{"formula": "PdTa₅", "sg": "P4/mmm", "xc": "DFT (PBEsol)", "elastic constant C33 [GPa]": 279.3, "elastic constant C44 [GPa]": 72.67, "νH": 0.371, "longitudinal sound velocity vl (polycrystalline) [km/s]": 4.246, "polycrystalline transverse sound velocity [km/s]": 1.920, "elastic-constant Debye temperature TD [K]": 249.9}